Computed values

According to r²SCAN+rVV10, the reaction Ge-Se + H2S → Ge-SH + H-Se of one molecule with one Ge-Se bond in amorphous GeSe2 (at one 2.39 Å bond picked as typical, with the attacked Ge bonded to 4 Se, and the leaving Se to 1 Se and 1 Ge at an angle of 102° to the bond, with the molecule beside it, before it reacts) (remark: a learned potential made the glass) has a Bader charge on the attacked Ge atom of 0.96 e, a Bader charge of the leaving selenium of -0.24 e, a QTAIM charge of the molecule's S atom of -0.06 e and a partial charge (Bader) on the transferred H of 0.02 e. At the HSE06 on r²SCAN geometries level, an In atom (bonded to 5 O at 2.13 to 2.18 Å) in amorphous indium zinc oxide with an atomic In:Zn ratio of 1:5 (no defects, quench #4) (remark: such values missed their lab check, which had only other elements; a learned potential made the glass) shows a QCC C_Q for In-115 of 166 MHz. At the HSE06 on r²SCAN geometries level, an O atom (bonded to 4 In; 3.24 Å from the defect) at an O vacancy holding one H (charge -1; as H on metal; the missing O was bonded to 4 In; nearest metals In at 1.9 Å, In at 2.2 Å, In at 2.4 Å, In at 2.4 Å and In at 3.4 Å) in In2O3 in the amorphous state (remark: such values missed their lab check; a learned potential made the glass; it may ionize in a larger cell; metals trap two of the electrons, and in HSE06 such forms are almost never as stable as charge +1; includes a lasting rearrangement of the glass) shows a ¹⁷O C_Q of 1.97 MHz. At the HSE06 band edges on the r²SCAN+rVV10 line-up level, a zero-bias junction of FE Hf0.5Zr0.5O2(001) (Pca2_1) with N-terminated TiN(111) on both sides (8 cation planes thick, ordered alloy, rock-salt TiN strained to fit the film, abrupt single-domain model, polarization counted from cubic fluorite, with 1 O removed for each outermost cation at its top interface, polarized away from the top interface) (remark: this method missed its lab check) shows an n-type SBH (polarization away from the interface) of 2.67 eV, a conduction-band offset from the electrode Fermi level (P toward the interface) of 4.82 eV, a hole barrier Φh at the interface with negative bound polarization charge of 3.18 eV and a Φp (P pointing toward the interface) of 1.04 eV. According to ωB97M-V//r²SCAN+rVV10, the reaction Hf* + F* + H2O(g) → Hf(OH)* + HF(g) at a top Hf atom (originally bonded to 6 F) on (100) HfF4 surface (cell area 1.52 nm²) (remark: not checked against measurements) has a ΔE of ligand uptake of 0.18 eV. According to r²SCAN, a fluorine–vacancy defect pair (F_O–V_O) in bixbyite scandia (charge +1, atom: F with 4 Sc at 2.18 to 2.30 Å and 5 O at 2.69 to 2.75 Å, part of the defect) (remark: leaves out electrons in basins with no nucleus) has a ground-state q_Bader(F) of -0.84 e. At the PBEsol ΔSCF on r²SCAN geometries level, a tin–tantalum defect pair (Sn_Hf–Ta_Hf) in monoclinic hafnia (P2_1/c) (charge -1, atom: Sn with 7 O at 2.12 to 2.58 Å, part of the defect) (remark: such values missed their lab check, which had only other elements) shows a ΔEB(Sn 3d) relative to Sn_Hf (q = 0) of -1.93 eV. According to harmonic transition-state theory on RPBE//rev-vdW-DF2, the reaction CH2OH* → HCHO* + H* on Al-terminated Ni2Al3(10-11) has a log10 of the forward rate constant in s⁻¹ at 200 °C of 7.9, a log10 of the forward rate constant in s⁻¹ at 300 °C of 8.7, a log10 of the forward rate constant in s⁻¹ at 400 °C of 9.4 and a lg(k_rev/s⁻¹) at 300 °C, site-normalised, unit coverages of 0.8. According to G0W0@ωB97X-D3(BJ)//ωB97X-D3(BJ), gaseous SiMe3(OEt) (name: ethoxytrimethylsilane) (remark: not checked against measurements) has a negative of the energy of occupied level 14 relative to vacuum, counted from the highest, degenerate levels grouped of 20.4 eV, a negative of the energy of occupied level 15 relative to vacuum, counted from the highest, degenerate levels grouped of 22.1 eV, a negative of the energy of occupied level 16 relative to vacuum, counted from the highest, degenerate levels grouped of 22.9 eV, a negative of the energy of occupied level 17 relative to vacuum, counted from the highest, degenerate levels grouped of 24.1 eV and a negative of the energy of occupied level 18 relative to vacuum, counted from the highest, degenerate levels grouped of 30.8 eV. At the r²SCAN level, a technetium substitutional on zirconium (Tc_Zr) in m-zirconium dioxide (net magnetization 2 μB (q = -3), 1 μB (q = -4), metastable geometry for q = -4) (remark: one charge is never the lowest (negative U); the spin is unsure; one charge would lose its carrier to a band; this method missed its lab check) shows a transition level (−4/−3) above Ev of 4.47 eV and a transition level (−4/−3) below Ec of -0.31 eV. According to r²SCAN, an ordered alloy with Te on 1 of 16 Si sites in Si (Fd-3m) (neutral Si15Te cell of symmetry R3m, in tension along [111], other stresses relaxed) (remark: the cell distorts with no load, and only one orientation of that was followed; a metastable form, as the cell has a lower one with no load) has a strain perpendicular to both the pulling direction and [1-10] at 1% axial extension of -0.2 %, a strain perpendicular to both the pulling direction and [1-10] at 2.5% axial extension of -0.5 %, a strain perpendicular to both the pulling direction and [1-10] at 5% axial extension of -1.0 %, a strain perpendicular to both the pulling direction and [1-10] at 7.5% axial extension of -1.4 %, a strain perpendicular to both the pulling direction and [1-10] at 10% axial extension of -1.6 % and a strain perpendicular to both the pulling direction and [1-10] at 12.5% axial extension of -1.8 %. According to r²SCAN, zinc-blende-type AlN alloyed with Sr and Zr at cation fractions of 8.33% and 8.33%, respectively (zero stress, one Al40Sr4Zr4N48 special quasirandom structure (SQS)) (remark: not checked against measurements) has an a of 4.511 Å. At the RPBE + harmonic transition-state theory on rescaled rev-vdW-DF2 geometries and vibrations level, outward diffusion of C at the W(100) surface (1.2 C atoms/nm², from its most stable site up to 2.15 Å deep to that on the surface) (remark: the same calculation in rev-vdW-DF2 missed its lab check) shows a lg(k/s⁻¹) at 200 °C of 6.7, a lg(k/s⁻¹) at 300 °C of 7.8 and a lg(k/s⁻¹) at 400 °C of 8.6. According to HSE06 + one-dimensional multiphonon theory, a germanium–vacancy defect pair (Ge_Si–V_O) in alpha-quartz silica (P3_221) (net magnetization 1 μB (q = +1), 0 μB (q = 0), metastable geometry for q = 0) (remark: one charge is never the lowest (negative U); such values missed their lab check badly, and real capture can be far faster) has a hole-capture cross section of the 0 charge state at 300 K, direct multiphonon process of 4.6e-21 cm², a hole-capture cross section of the 0 charge state at 150 K, direct multiphonon process of 1.2e-21 cm², a hole-capture cross section of the 0 charge state at 450 K, direct multiphonon process of 2.2e-20 cm², a hole trapping coefficient at 300 K via direct multiphonon emission, trap charge state 0 prior to capture of 2.6e-14 cm³/s and an Ea of the hole-capture cross-section σp(T) around 300 K (initial charge state q = 0) of 0.08 eV. At the r²SCAN level, Cl on the Si site at the coincidence interface between tetragonal MoSi2(110) and N-terminated TaN(0001) in the WC structure (solute coverage 1 atom per 0.71 nm², 4:9 coincidence cell, 0.1° rotation, TaN strained 2.8% and 2.5%) (remark: not checked against measurements; an idealized interface, with no sites tried inside the TaN) shows an energy change on moving the solute from a substitutional site in bulk MoSi2 to the most stable segregation site of -2.92 eV. According to RPBE, Fe_4 cluster on the clean RuAl(110) surface (lowest total energy among the structures sampled, no cluster-surface reaction) (remark: the same calculation in r2SCAN+rVV10 missed its lab check) has a −E_form per atom of the adsorbed cluster, relative to isolated adatoms (positive = stable) of 0.15 eV, a ΔE for detaching one adatom to infinite separation on the surface of 0.39 eV, a formation energy per atom relative to the bulk metal of 0.55 eV, an E_bind per atom, free-atom reference (positive = stable) of 3.72 eV and an energy required to break up into separate 2- and 2-atom clusters on the surface of 0.42 eV.